First-principles data

With DFT (r2SCAN), we obtain for the (111) surface plane of beta-brass (CuZn) (terminated by a half layer of Zn over Cu) a specific surface energy of 1.60 J/m^2.
Calculations on the Mn3Co4Si (001) surface in I4/mmm, #139 (terminated by 2 Co over MnSi) with DFT (r2SCAN) yield a work function Φ of 4.21 eV.